Formula & Symmetry & System & Method & Remark & Result & expt. \\
\hline
LaMg$_2$NbN$_4$ & Pmn2$_1$ & - & r2SCAN & - & lattice thermal conductivity along the most conductive direction at 300 K (r2SCAN) 11.91 W m-1 K-1 & - \\
MoP$_2$S$_2$ & P3m1 & - & HSE06+D3 & - & net magnetization 0.00 μB per atom & - \\
ordered SiTe$_{0.5}$S$_{0.5}$ & P1 & temperature: 900, bands: hse06, carriers: holes, doping: 19 & strained cells' stresses (r2SCAN+rVV10) & - & longitudinal modulus used as AMSET input 47 GPa & - \\
BiGaO$_2$ & R$\bar{3}$m & - & r2SCAN & - & mean imaginary relative permittivity ε″ due to interband transitions in the 800–2500 nm range 0.5; ⟨σ$_{abs}$⟩/V over the 700–1350 nm band for a small sphere in H₂O 3.0 μm² per μm³; ⟨σ$_{abs}$⟩/V over the 400–700 nm band for a small sphere in H₂O 19.2 μm² per μm³ & - \\
Cd$_2$Te$_3$O$_8$ & C2 & - & strained cells' stresses (r2SCAN) & - & longitudinal modulus used as AMSET input 47 GPa & - \\
ordered Ge$_{0.75}$Si$_{0.25}$ & P$\bar{4}$m2 & - & HSE06 & - & calculated band-gap energy 0.89 eV & - \\
(111) NiMnO$_3$ surface & Pnma & - & r2SCAN+U & perhaps lowered by a distortion & surface energy σ 1.41 J m⁻² & - \\
CdSnP$_2$ chalcopyrite & - & - & HSE06 & - & calculated band-gap energy 1.14 eV & band gap = 1.17 eV (chalcopyrite, 298 K, direct) \\
GaV4N3 & P-6m2 & - & LDA & - & bulk elastic modulus 289 GPa & - \\
Ba$_3$TeO$_6$ & I4/m & - & r2SCAN & - & E$_{form}$ -2.48 eV/atom & - \\
Lu$_2$PdSi$_3$ & Pmmn & - & a learned potential, on a structure that the potential relaxed and DFT didn't & - & MLIP-relaxed volume (no DFT relaxation) 17.93 A^3/atom; E$_f$ (MLIP energy and geometry, not DFT-relaxed) -0.778 eV/atom; ML-potential decomposition energy (negative if stable, structure relaxed by the potential and not by DFT) 74 meV atom⁻¹ & - \\
YbNiSi$_2$ & Cmcm & - & r2SCAN & - & r2SCAN resistivity of a square wire of width 8 nm at 300 K 27.0 μΩ·cm & - \\
V$_3$(BO$_3$)$_2$ & Pnnm & - & r2SCAN+U & - & E$_{form}$ -2.42 eV/atom & - \\
cristobalite-type BPO$_4$ & I$\bar{4}$ & - & r2SCAN & - & ρ 2.79 g cm⁻³; energy above the convex hull of competing phases -185 meV atom⁻¹; crystal binding energy relative to isolated atoms 5.97 eV/atom & density = 2.804 g/cm³ (tetragonal, X-ray density, grown by chemical transport) \\
(112) RhGa$_3$ surface & Cmcm & - & r2SCAN & - & vacuum work function 4.29 eV & - \\
Co$_2$AlSi$_2$ & P3m1 & - & r2SCAN, with independent particles & - & film extinction coefficient at 193 nm 2.57; real part of the film's complex refractive index at 193 nm 2.40; thickness for OD 3 at 193 nm 40 nm & - \\
Y2Mn3Fe & R-3m & (0001) surface & r2SCAN & - & surface energy σ 1.47 J m⁻² & - \\
Tl$_4$Ge$_8$S$_3$ & R$\bar{3}$m & - & a photodiode's simulation (drift-diffusion, with HSE06's gap and carriers and r2SCAN+rVV10's spectrum) & - & bandwidth (BW) as a photodiode 13.02 GHz; bandwidth-efficiency product 13.00 GHz; saturation photocurrent per unit area 1154.1 A/cm²; photodiode quantum efficiency (QE) at 850 nm 100 % & - \\
Rb$_2$PtAs$_2$ & Cmcm & - & r2SCAN & - & optical dielectric constant 7.40 & - \\
(11$\bar{1}$) LiMg$_2$SbP surface & P2$_1$ & - & r2SCAN+rVV10 & - & surface energy σ 0.66 J m⁻² & - \\
Ta$_5$Mo$_4$B$_2$ & Cmmm & - & r2SCAN & - & mean atomic volume 14.6 A^3/atom & - \\
BaRh2B2 & I4/mmm & - & r2SCAN & - & G-modulus 55 GPa; Young's modulus (Y) 139 GPa & - \\
LuCu2ScS4 & P3m1 & - & r2SCAN & - & ρ 5.26 g cm⁻³; energy above the convex hull of competing phases 4 meV atom⁻¹; crystal binding energy relative to isolated atoms 5.02 eV/atom & - \\
zircon-type ScPO4 & I41/amd & temperature: 300 & r2SCAN & - & lattice thermal conductivity along the most conductive direction at 300 K (BTE, r2SCAN) 22.13 W m-1 K-1; isotopically pure average lattice thermal conductivity at 300 K (r2SCAN, BTE) 16.89 W m-1 K-1; 4-phonon to total scattering rate ratio for heat-carrying modes (phonon BTE, r2SCAN, 300 K) 7.0 %; κ-weighted median phonon MFP (r2SCAN, BTE, 300 K) 28.4 nm; BTE-calculated LTC along the a axis at 300 K using r2SCAN 14.23 W m-1 K-1; BTE-calculated b-direction phonon thermal conductivity κ$_{ph}$ at 300 K in r2SCAN 14.23 W m-1 K-1 & - \\